We ran r2SCAN shifted to the HSE06 gap on K4SrU3O12 (Im-3m) and found that its direct optical absorption onset E_onset at 10 μm⁻¹ is 4.37 eV, its direct optical absorption coefficient α at λ = 589 nm is 0.00 per μm and its theoretical maximum power conversion efficiency of a 0.5 μm thick solar cell from direct absorption is 0.0 %.
We ran HSE on orthorhombic Sm3Si2O8Cl (Pnma, No. 62) (remark: 4f levels left out) and found that its computed electronic band gap is 6.1 eV.
When monoclinic Sc6P5Cl (C2/m, No. 12) is calculated with r²SCAN, the σ_abs/V for a small spherical nanoparticle in water at λ = 400–700 nm is 12 μm²/μm³ and the σ_abs/V for a small spherical nanoparticle in water at λ = 700–1350 nm is 12 μm²/μm³.
When monoclinic Ca3Pd4In7 (C2/m, No. 12) is calculated with r²SCAN, the real part of the dielectric function at 633 nm is -15 and the ε2 at 633 nm is 17.
We ran r2SCAN shifted to the HSE06 gap on triclinic AgZn3GaS5 (P1, No. 1) and found that its direct optical absorption onset E_onset at 1 μm⁻¹ is 2.94 eV, its computed excess of the optical onset over the energy gap is 0.08 eV, its direct optical absorption onset E_onset at 10 μm⁻¹ is 4.15 eV, its direct optical absorption coefficient α at λ = 589 nm is 0.00 per μm and its theoretical maximum power conversion efficiency of a 0.5 μm thick solar cell from direct absorption is 5.2 %.
When orthorhombic V3W13 (Amm2, No. 38) is calculated with r²SCAN, the NN V–W separation is 2.69 Å.
We ran r²SCAN on triclinic Co5Ni2Rh2 (P-1, No. 2) and found that its ρλ product along the least favorable axis is 9.58 ×10⁻¹⁶ Ω m² and its transport spin polarization is 52 %.
When PtAgAu6 (P4/mmm) is calculated with r²SCAN, the ωp is 6.36 eV, the rms band velocity at the Fermi level is 10.1 ×10⁵ m/s, the product of electrical resistivity ρ and carrier mean free path λ is 13.6 ×10⁻¹⁶ Ω m², the plasma frequency along the direction where it is lowest is 5.82 eV, the largest principal plasma frequency is 6.62 eV and the product of resistivity and electron mean free path along the most favourable axis is 12.7 ×10⁻¹⁶ Ω m².
We ran r²SCAN on tetragonal LaRhAuAl2 (P4/nmm, No. 129) and found that its La 5d electron count per atom (filled states) is 2.1, its band center ε_5d − EF of occupied La states is -2.59 eV, its La 4f electron count per atom (filled states) is 0.2, its band center ε_4f − EF of occupied La states is -1.95 eV, its Rh 4d electron count per atom (filled states) is 8.5 and its band center ε_4d − EF of occupied Rh states is -2.78 eV.
When orthorhombic Mg2Ga (Pnma, No. 62) is calculated with r²SCAN, the Ga 4s electron count per atom (filled states) is 1.6, the band center ε_4s − EF of occupied Ga states is -6.32 eV, the Ga 4p electron count per atom (filled states) is 3.5 and the band center ε_4p − EF of occupied Ga states is -2.49 eV.
We ran r²SCAN on cubic MnCoNiIn (F-43m, No. 216) and found that its σ_abs/V for a small spherical nanoparticle in water at λ = 400–700 nm is 16 μm²/μm³ and its σ_abs/V for a small spherical nanoparticle in water at λ = 700–1350 nm is 8.1 μm²/μm³.
We ran r²SCAN on hexagonal Sc4AlN2S (P-6m2, No. 187) and found that its interband contribution to ε2 at 3 eV is 6.2 and its interband contribution to ε2 at 5 eV is 7.7.
When monoclinic Li2Ni2PdO6 (C2/m, No. 12) is calculated with r2SCAN+U, the convex hull distance ΔE_hull is 39 meV/atom and the density is 5.20 g/cc.
We ran r²SCAN on tetragonal NiPt9Ga2 (P4/mmm, No. 123) and found that its NN Ni–Pt separation is 2.73 Å, its shortest Pt–Pt bond length is 2.73 Å and its NN Pt–Ga separation is 2.76 Å.
When Y2Fe2CP2 (C2/m) is calculated with r²SCAN, the average volume per atom is 15 A^3/atom.
When hexagonal ScRh3 (P63/mmc, No. 194) is calculated with r²SCAN, the ⟨q_Bader⟩(Sc) is 1.61 e and the ⟨q_Bader⟩(Rh) is -0.54 e.
When hexagonal UHSe (P-6m2, No. 187) is calculated with r²SCAN, the computed electronic band gap is 0.0 eV.
We ran r²SCAN on ScTi4N5 (Immm) and found that its ⟨q_Bader⟩(Sc) is 1.80 e, its ⟨q_Bader⟩(Ti) is 1.85 e and its ⟨q_Bader⟩(N) is -1.84 e.
We ran r²SCAN on monoclinic MnRu2 (Cm, No. 8) and found that its magnetization M is 0.0 Bohr magnetons per atom.
We ran r²SCAN on tetragonal Ir2VGa (P4/mmm, No. 123) and found that its ΔEf is -0.6 eV/atom.
We ran r²SCAN on trigonal CeTh2O6 (P-3m1, No. 164) and found that its Th 5f electron count per atom (filled states) is 0.6, its occupied Th 5f band centre relative to the VBM is -1.26 eV, its O 2p electron count per atom (filled states) is 4.7 and its occupied O 2p band centre relative to the VBM is -1.59 eV.
We ran r²SCAN on RuPdAs6 (C2/m) and found that its ρλ product along the least favorable axis is 591 ×10⁻¹⁶ Ω m².
We ran r²SCAN on AgRhSe2 (R-3m) and found that its average volume per atom is 22 A^3/atom.
When tetragonal Sr2LaFe2O7 (I4/mmm, No. 139) is calculated with r2SCAN+U, the ΔEf is -2.6 eV/atom.
We ran HSE on Nd(OH)2Cl (P21/m) (remark: 4f levels left out) and found that its computed direct band gap is 6.45 eV.
We ran r²SCAN on CrAsS (P213) and found that its mean combined spin moment of each Cr atom and the polarization it induces is 3 Bohr magnetons.
We ran r²SCAN on tetragonal La4CuGa3 (P4/mmm, No. 123) and found that its Bader volume averaged over La sites is 24.6 Å³, its Bader volume averaged over Cu sites is 24.5 Å³ and its Bader volume averaged over Ga sites is 28.8 Å³.
When tetragonal NaInTe2 (I4/mcm, No. 140) is calculated with HSE, the computed electronic band gap is 1.3 eV.
We ran r²SCAN on orthorhombic Ni4Pt3 (Immm, No. 71) (remark: metallic, and in good metals electrons carry most of the heat) and found that its Wiedemann–Franz estimate of the electron thermal conductivity in PBEsol at room temperature is 160 W/(m·K), its Pugh ratio (K/G) is 2.41, its vl is 4.85 km/s, its vt is 2.51 km/s, its vm is 2.81 km/s, its Debye characteristic temperature is 358 K and its minimum lattice thermal conductivity is 1.0 W/(m·K).
We ran r2SCAN+rVV10 on rhombohedral NaCa2GaCl6 (R3, No. 146) and found that its NN Ca–Cl separation is 2.70 Å, its NN Na–Cl separation is 2.78 Å and its NN Ga–Cl separation is 2.92 Å.
When tetragonal Zr4ZnSb (P4/mcc, No. 124) is calculated with r²SCAN, the Sb 5p electron count per atom (filled states) is 3.5 and the band center ε_5p − EF of occupied Sb states is -3.94 eV.
When hexagonal Sr2Pt (P-62m, No. 189) is calculated with r²SCAN, the interband contribution to ε2 at 0.5 eV is 51, the interband contribution to ε2 at 0.75 eV is 38, the interband contribution to ε2 at 1 eV is 34, the interband contribution to ε2 at 1.25 eV is 32, the interband contribution to ε2 at 1.5 eV is 19 and the interband contribution to ε2 at 2 eV is 10.